When the (11-20) surface of BaSnF6 (R-3m) is calculated with r2SCAN+rVV10, the surface energy is 0.38 J/m².
When ZrTi3N (Pm-3m) is calculated with r2SCAN, the magnetic moment is 0.00 μB per atom.